Computed values

## Mn₂Pt₃Ni₅ (space group P4/mmm)
HSE06 results
density of states within about 0.4 eV of the Fermi energy: 0.389 states/eV per atom
spin polarisation near the Fermi level: -42.13 %
maximum spin magnetic moment on a single atom: 3.912 μB

## Ni₅AlSe₂ (space group I4/mmm), ultrathin sheet, 3 layers
HSE06+D3(BJ) results
calculated VBM–CBM gap: 0.00 eV

## (101) Lu₂BiO₂ surface (space group I4/mmm), 10.9 Å film
HSE06 results
remark: doubtful
work function: 2.53 eV

## CdZn4SeTe4 (space group Imm2), (100) surface, 4.3 Å film
HSEsol results
calculated min. direct gap: 3.088 eV